Simulation summary

Crystal & Symmetry & System & Theory & Remark & Surface energy γ [J m⁻²] \\
\hline
ThIr$_{3}$(221) slab & Pm-3m, cubic & another cut & PBE & - & 1.96 \\
cubic perovskite RbPaO$_{3}$(100) slab & - & another cut & r²SCAN+rVV10 & may be polar & 1.53 \\
Li5Pt2 & Cmmm & (010) surface, another cut & PBE & perhaps lowered by a distortion & 0.60 \\
Sr$_{3}$ThN$_{3}$(100) slab & Pm-3m, cubic & - & r2SCAN & - & 0.48 \\
Ir$_{3}$Ga(101) slab & I4/mmm, tetragonal & - & r2SCAN & - & 2.29 \\
Pt3P2 & Pccn & (011) surface & r2SCAN & - & 1.30 \\
La$_{2}$Ru$_{2}$Al$_{3}$(110) slab & I2$_{1}$3, cubic & - & r2SCAN & - & 0.60 \\
Mo$_{3}$P(110) slab & I-42m, tetragonal & - & PBE & - & 1.72 \\
Ba3ScPo2Se3 & P63/mcm & (21-30) surface & r²SCAN+rVV10 & - & 0.60 \\
BaNiN(100) slab & Pnma, orthorhombic & - & r2SCAN & - & 0.50 \\
orthorhombic MoGe$_{2}$(101) slab & - & - & r2SCAN & - & 1.83 \\
SrY$_{4}$In$_{5}$(110) slab & P4/mmm, tetragonal & - & PBE & - & 0.76 \\
Sc$_{2}$O$_{2}$S(0001) slab & P6$_{3}$/mmc, hexagonal & - & r2SCAN & - & 0.98 \\
RaThN$_{2}$(10-14) slab & R-3m, rhombohedral & - & r2SCAN & - & 0.42 \\
AcPt$_{2}$Si$_{2}$(51-1) slab & C2/m, monoclinic & - & r2SCAN & - & 1.13 \\
HfMoGe(001) slab & Pnma, orthorhombic & - & r2SCAN & - & 2.30 \\
CsCl-type ScPt(211) slab & - & - & PBE & - & 1.28 \\
ScHf$_{10}$N$_{12}$(110) slab & C2/m, monoclinic & - & r2SCAN & - & 2.15 \\
LaY(101) slab & P4/nmm, tetragonal & - & PBE & - & 0.84 \\
PbLa$_{2}$F$_{2}$(01-11) slab & P-3m1, trigonal & - & r2SCAN & - & 0.47 \\
Sr2La7In3N3 & Cmmm & (010) surface & PBE & - & 0.67 \\
Ti2Fe3OsSi2 & R3m & (01-12) surface, no spin & r2SCAN & may be polar & 3.29 \\
Cs2YbCl4 & I4/mmm & (116) surface & r²SCAN+rVV10 & perhaps lowered by a distortion & 0.39 \\
Cs$_{4}$LiSiO$_{4}$(100) slab & P-1, triclinic & - & PBE & - & 0.05 \\